DFT results

| crystal | symmetry | theory | ρ [g/cm3] | E_coh [eV per atom] | density of states at the Fermi level [per eV per atom] |
|---|---|---|---|---|---|
| V₅Ni | Cmmm, #65 | DFT (r2SCAN) | 6.77 | 4.74 | 0.978 |